* CuAu-ordered Ga0.5Al0.5As (No. 115), Sb-for-Ga substitution (Sb_Ga), chemically ordered alloy: r2SCAN with HSE06 band edges transition level ε(+/2+) measured from the VBM 0.72 eV, transition level ε(+/2+) measured down from the CBM 1.12 eV, transition level ε(0/+) measured from the VBM 1.16 eV, donor ionization energy (0/+) 0.69 eV
* beta-Si3N4 (P63/m), vanadium (V, which isn't a vacancy) on Si's site, net spin 0 μB at charge +1 and 1 μB at charge 0: DD-r2SCAN transition level ε(0/+) measured from the VBM 1.44 eV, donor ionization energy (0/+) 5.51 eV